DFT results

an O vacancy with added NH near the interface of amorphous SiO2 on amorphous InGaZnO4, 1.3 Å into the amorphous InGaZnO4 from interface 1 / TASK (remark: one site in one model; a metastable level in HSE06; the glass itself may hold the carrier; the passivant doesn't stay bonded at the defect; the defect moves or rebonds away from this site; an unsure charge correction; the same calculation in HSE06 missed its lab check) / transition level above valence band of amorphous InGaZnO4 (+6/+5): 0.27 eV